DFT results

| Crystal | Space group | System | Functional | Remark | Bulk modulus B [GPa] |
|---|---|---|---|---|---|
| Mn2Hg2SeTe3 | P3m1, No. 156 | - | MACE-MPA-0 (machine-learned potential) | - | 39 |
| Na2AgPd3Al4 | P-4m2, No. 115 | - | PET-OMAD-S (machine-learned potential) | doubtful: it relaxed to a cell whose proportions differ from the given one's by over 8% | 71 |
| CaSnS3 | Cmcm, No. 63 | on the lattice of SrSnS3 | DFT (PBEsol) | - | 46 |
| MgCdSn2Sb4 | I-4, No. 82 | - | PET-OMAD-S (machine-learned potential) | - | 44 |
| Ni2AuIn | P4/mmm, No. 123 | - | DFT (PBEsol) | - | 172 |
| In3AlP3As | Pmm2, No. 25 | - | DFT (PBEsol) | - | 68 |
| HfPdAuAl | F-43m, No. 216 | - | DFT (PBEsol) | - | 166 |
| Co2Ni | P-3m1, No. 164 | - | MACE-MPA-0 (machine-learned potential) | - | 204 |
| SrAgSn | P-6m2, No. 187 | - | MACE-MPA-0 (machine-learned potential) | - | 37 |
| Fe2ZnSi | P4/mmm | - | DFT (PBEsol) | doubtful | 205 |
| PdB | I41/amd | - | DFT (r2SCAN) | doubtful: the cell is unstable against strain in DFT | 192 |
| Mg2SnCdTe4 | C2/m, No. 12 | - | DFT (PBEsol) | - | 51 |
| Rh3Zn2In | P4/mmm, No. 123 | - | DFT (PBEsol) | - | 192 |
| Nb3Fe2Ni | I4/mmm, No. 139 | - | SevenNet-l3i5 (machine-learned potential) | - | 175 |
| Pd8InSn2 | C2/m, No. 12 | on the lattice of Au8InSn2 | DFT (PBEsol) | - | 53 |
| SrSe2 | Pnma, No. 62 | - | DFT (PBEsol) | - | 43 |
| Ca2CeIn9 | I4/mmm | - | SevenNet-l3i5 (machine-learned potential) | - | 37 |
| InSe2 | P1, No. 1 | - | DFT (r2SCAN) | - | 17 |
| CsSnH | P21/m | - | PET-MAD-S 1.6 (machine-learned potential) | - | 12 |
| InGa3N2As2 | Cmm2 | - | PET-OMAD-S (machine-learned potential) | - | 96 |
| LiGaCl3Br | P1 | - | DFT (PBEsol) | - | 5 |
| Sc4NbP5 | Immm | - | SevenNet-l3i5 (machine-learned potential) | - | 114 |
| Nb3Ru4Ti | I4/mmm, No. 139 | - | PET-OMat-S (machine-learned potential) | - | 220 |
| Ga4Al2As3P3 | P3m1, No. 156 | - | DFT (PBEsol) | - | 78 |
| Cr8Ni | I4/mmm, No. 139 | - | DFT (PBEsol) | - | 270 |
| ordered Cd0.25Zn0.75Te | I-42m, No. 121 | - | Stillinger-Weber (force field) | - | 51 |
| C24H15NF6O8S8 | P-1, No. 2 | - | rVV10 | - | 29 |
| Mn3Fe2IrSi6 | C2/m, No. 12 | - | SevenNet-0 (machine-learned potential) | - | 225 |
| CdAuGa | Pnma, No. 62 | - | SevenNet-l3i5 (machine-learned potential) | - | 68 |
| Ba3Mo2O9 | R-3m, No. 166 | - | PET-OMat-S (machine-learned potential) | - | 86 |
| BaPd2Ga | Pmmn | - | DFT (PBEsol) | - | 56 |
| ordered Mg0.6Hg0.4Te | I-4m2, No. 119 | - | PET-MAD-S 1.6 (machine-learned potential) | - | 36 |